optB88-vdW//rev-vdW-DF2 predicts that HCOOH* dissociation to HCOO* + H* on F/Ir(211) with 12.8 F atoms/nm² (1.09 nm² cell) (remark: not checked against measurements) has a reaction energy (each species adsorbed separately) of 0.81 eV.